Simulation summary

HSE12s+SOC run on cubic PdZn3N (No. 221) finished: theoretical band-gap energy = 0.00 eV